Calculations on Ag3Mg2F7 (I4/mmm) (at 16 GPa) with CHGNet 0.3.0 (machine-learned potential) yield an average volume per atom of 11.3 Å³ per atom.
Calculations on NiPt (Pmma) (P = 3 GPa) with r2SCAN meta-GGA yield a cell parameter a of 4.293 angstrom, a unit-cell edge length b of 2.726 angstrom, a c-axis length of 4.445 angstrom, a ρ$_{calc}$ of 16.20 g/cm3, an average nearest-neighbor distance of 2.582 angstrom and a shortest center-to-vertex distance in the Pt coordination polyhedron of 2.582 angstrom.
Calculations on Mg3Hg2S4Se (I-4m2) with PET-OMat-S (machine-learned potential) yield an average volume per atom of 25.3 Å³ per atom.
With HSE06 hybrid DFT, we obtain for Mg$_2$Cd$_2$S$_3$Se (Cmm2) a CBM effective mass of 0.21 m_0.
Calculations on RbTlAg$_2$Te$_2$ (P$\bar{3}$m1) with HSE06 hybrid DFT yield a calculated E$_g$^dir of 1.173 eV.
Calculations on La2Pt2Pd4B (I4/mmm) (-1% biaxial strain in the (001) plane) with r2SCAN meta-GGA yield a DOS within ~0.2 eV of E$_F$ of 0.394 states/eV per atom, an elastic strain energy of 1.967 meV atom⁻¹ and a mean in-plane normal stress in the tension-positive convention of -1.948 GPa.
With PBE0, we obtain for Al$_4$GeSb$_2$Se (I$\bar{4}$2m) (using the Ga$_4$GeSb$_2$Se cell parameters) a calculated band gap of 1.97 eV.
With DFT-LDA, we obtain for AgHg$_2$InSe$_4$ (P1) (remark: doubtful: it includes the strain energy of another functional's geometry) a ΔE vs. I$\bar{4}$2m order of 6.143 meV atom⁻¹.
With EAM (force field), we obtain for Fe4CoPd2Ni (I4/mmm) an average volume per atom of 12.5 Å³ per atom.
With MACE-MPA-0 (machine-learned potential), we obtain for Nd$_2$MnIr$_4$As$_3$ (P$\bar{4}$m2) a VRH shear modulus G of 46.53 GPa, an aggregate Young's modulus Y (VRH) of 126.2 GPa, an elastic modulus C$_{11}$ of 217.6 GPa, an elastic modulus C$_{12}$ of 107.9 GPa, an elastic modulus C$_{13}$ of 120.3 GPa and an elastic modulus C$_{33}$ of 180.9 GPa.
With DFT (PBEsol), we obtain for MgTaIr$_2$ (P4/mmm) (remark: doubtful: the cell is unstable against strain in DFT) an elastic modulus C$_{11}$ of 136.4 GPa, an elastic modulus C$_{12}$ of 307.3 GPa, an elastic modulus C$_{13}$ of 141.3 GPa, an elastic modulus C$_{33}$ of 293.2 GPa and an elastic modulus C$_{44}$ of 89.45 GPa.
Calculations on HfMoSn$_2$S$_8$ (C2/m) (ε$_{biax}$ = +1.6% in the (001) plane) with PET-OMAD-S (machine-learned potential) yield an elastic strain energy of 2.909 meV atom⁻¹ and a mean in-plane normal stress in the tension-positive convention of 1.268 GPa.
With DFT (PBEsol), we obtain for Nb$_3$Cr$_2$ (I4/mmm) an E$_f$ of 0.05 eV atom⁻¹.
Calculations on PdAu (Pm$\bar{3}$m) with r2SCAN meta-GGA yield an average volume per atom of 16.3 Å³ per atom.
Calculations on HgMg$_2$S$_2$Te (P3m1) with PET-OMAD-S (machine-learned potential) yield a compression modulus of 47 GPa.
Calculations on Ba$_2$Pd$_6$GaAs (R$\bar{3}$m) with DFT-LDA (remark: doubtful: the average over energy may be far from the value at the Fermi level itself, and can even change the other way) yield a DOS within ~0.2 eV of E$_F$ of 0.332 states/eV per atom.
Calculations on ZrGa$_{12}$ (Fm$\bar{3}$m) with DFT-LDA yield an average volume per atom of 21.5 Å³ per atom.
Calculations on BaAlTe$_2$F (P4/mmm) with r²SCAN+rVV10 yield a DOS within ~0.2 eV of E$_F$ of 0.212 states/eV per atom.
With DFT (PBEsol), we obtain for In$_6$AlN$_3$As$_4$ (R3m) a DOS within ~0.4 eV of E$_F$ of 0.341 states/eV per atom.
With r2SCAN meta-GGA, we obtain for Pd$_5$Ag$_2$Cu$_2$Sn$_3$ (Imm2) (ε = +2.4% along [001], all other strain components zero) a calculated band gap of 0.00 eV.
With vdW-DF, we obtain for NiSnSe3 (C2/m) (remark: doubtful: it includes the strain energy of another functional's geometry) an E$_f$ of -0.12 eV atom⁻¹.
Calculations on MnFe$_6$Co (P4/mmm) ([001] axis strained uniaxially by +1.5%) with DFT (PBEsol) yield a cell parameter a of 3.918 angstrom, a c-axis length of 5.668 angstrom, a ρ$_{calc}$ of 8.568 g/cm3, an average nearest-neighbor distance of 2.415 angstrom, a shortest center-to-vertex distance in the Co coordination polyhedron of 2.423 angstrom and a maximum first-shell bond length around cobalt of 2.423 angstrom.
With DFT-LDA, we obtain for SrVCoP$_2$ (I$\bar{4}$m2) a calculated band gap of 0.00 eV.
Calculations on Ni2Pd4Au3In3 (P3m1) with r2SCAN meta-GGA yield an E$_f$ of -0.25 eV atom⁻¹.
Calculations on C$_4$H$_6$Te$_2$ (Fdd2) with PBEsol+D3(BJ) yield a directional harmonic mean hole mass ⟨1/m$_h$*⟩⁻¹ of 1.172 m_0.
Calculations on FeIrPtGa (F-43m) (on the lattice of FeIrNiGa) with TM yield a DOS within ~0.2 eV of E$_F$ of 0.829 states/eV per atom, an average electron speed at the Fermi level of 2.486 10⁵ m/s, a spin polarization near the Fermi level of -71.52 % and a largest local magnetic moment (spin contribution) of 2.908 μB.
With HSE06 hybrid DFT, we obtain for spinel ZnGa$_2$O$_4$ a cell parameter a of 8.351 angstrom, a ρ$_{calc}$ of 6.131 g/cm3, an average nearest-neighbor distance of 1.984 angstrom, a shortest center-to-vertex distance in the Zn coordination polyhedron of 1.981 angstrom and a maximum first-shell bond length around zinc of 1.981 angstrom. Measurements on ZnGa2O4 (Fd-3m) find a = 8.37 Å (spinel) and a density of 6.1544 g/cm³.
Calculations on Ag$_8$Pb (I4/mmm) with BEEF-vdW yield an E$_f$ of 0.03 eV atom⁻¹.
Calculations on Sn$_2$Cr$_3$Te$_8$ (C2/m) with M06-SX yield a largest local magnetic moment (spin contribution) of 3.560 μB.
With r2SCAN meta-GGA, we obtain for RhAu$_8$ (I4/mmm) an E$_f$ of 0.05 eV atom⁻¹.
With DFT (PBEsol), we obtain for CdGeP$_2$ chalcopyrite a calculated band gap of 0.80 eV. Measurements on CdGeP2 (I-42d) find a band gap of 1.8 eV (chalcopyrite, 298 K).
Calculations on La$_4$GeAsTe$_2$ (P2/m) with r²SCAN+rVV10 yield a DOS within ~0.2 eV of E$_F$ of 0.318 states/eV per atom.